Mg$_{2}$SnS$_{3}$ in Immm; DFT (PBE); electron effective mass: 0.39 electron masses
LiMnOS in P3m1; DFT (PBEsol); magnetic moment: 0.53 μB per atom